C3H5N3O4S (space group P-1) by HSE06 => calculated least direct gap 6.10 eV, calculated band gap with spin-orbit coupling 6.06 eV
Sr3Al2As4 (space group Pnnm) by r²SCAN+rVV10 => mean Bader basin volume (Sr) 20.0 Å³, mean Bader basin volume (Al) 8.4 Å³, mean Bader basin volume (As) 41.3 Å³
PbFeIn2O6 (space group R3) by r²SCAN+U => nearest neighbours (Fe–O) 2.01 Å, nearest neighbours (In–O) 2.13 Å, nearest neighbours (Pb–O) 2.23 Å
Ba2La2Cu2Ti2O11 (space group No. 123) by HSE06 => sizes of the largest moments within atomic spheres (Cu) 0.68 μB
Au(O2)F (space group No. 20) by r²SCAN + spin-orbit coupling => valence spin splitting 110 meV, valence spin splitting coefficient α 0.49 eV Å, conduction spin splitting 88 meV
GeNb3(PO4)6 (space group No. 146) by r2SCAN => field gradient Vzz (Ge) 0.15 ×10²¹ V/m², field gradient's asymmetry (Ge) 0.00, quadrupole coupling size (Ge) 0.710 MHz, highest NQR line (Ge) 0.118 MHz
Ba3BiN (space group P63/mmc) by r²SCAN+rVV10 shifted to the HSE06 gap => refractive index at long wavelengths 3.04, electronic permittivity 9.21, refractive index at 589 nm 3.82, birefringence at long wavelengths 0.094, birefringence at 589 nm 0.061, onset of direct absorption at 1 per μm 1.60 eV
Pd3Te8 (space group No. 148) by r²SCAN+rVV10 => states at Fermi level with spin-orbit coupling 0.48 per eV per atom
K2NpS3 (space group No. 12) by r²SCAN+rVV10 shifted to the HSE06 gap => calculated onset above band gap 0.02 eV, onset of direct absorption at 10 per μm 2.68 eV, direct absorption at 589 nm 0.00 per μm, efficiency of an ideal solar cell 0.5 μm thick by direct absorption 9.9 %
Y2Pd2Sn (space group P4/mbm) by r2SCAN => plasma frequency 4.18 eV, rms Fermi velocity 5.46 ×10⁵ m/s, resistivity times mean free path 16.6 ×10⁻¹⁶ Ω m², lowest plasma frequency 3.44 eV, highest plasma frequency 5.37 eV, resistivity times mean free path along best axis 11.3 ×10⁻¹⁶ Ω m²
SrLaMnFeO6 (space group No. 8) by r²SCAN+U shifted to the HSE06 gap => calculated onset above band gap 0.67 eV, onset of direct absorption at 10 per μm 3.22 eV, direct absorption at 589 nm 0.00 per μm, efficiency of an ideal solar cell 0.5 μm thick by direct absorption 2.2 %
CoFeS4 (space group P2/m) by r2SCAN => colour CIELAB (L*) 69, colour CIELAB (a*) -1, colour CIELAB (b*) -3, colour CIELAB (C*) 3